Within rev-vdW-DF2, the band of the skeletal bend at B bonded to two F and Mo (the lower in wavenumber of 2 such; one mode per cell) at the reacting site before the step F* + BF2* → BF3 (earlier: BF3 dissociates at its bond to F) on bare Mo(110) surface (supercell cross-section 1.1 nm²) (remark: not checked against measurements) is found to have an integrated IR absorption intensity per cell, polarised along the surface normal of 0.2 km/mol.